[an optimally tuned hybrid (PBE-based)] rock-salt strontium oxide: tuned short-range Fock exchange fraction α = 26.5 %, spread Ω of the Wannier function used in the optimal tuning = 1.36 Å²
[an optimally tuned hybrid (PBE-based)] YCuSe2 in P3m1: tuned short-range Fock exchange fraction α = 33.9 %, spread Ω of the Wannier function used in the optimal tuning = 2.60 Å²
[an optimally tuned hybrid (PBE-based)] Al4PS2Br5 in Cmc21: tuned short-range Fock exchange fraction α = 50.6 %, spread Ω of the Wannier function used in the optimal tuning = 1.69 Å²
[an optimally tuned hybrid (PBE-based)] Mg10Zn10W6ON24Te in P3: tuned short-range Fock exchange fraction α = 33.4 %, spread Ω of the Wannier function used in the optimal tuning = 2.86 Å²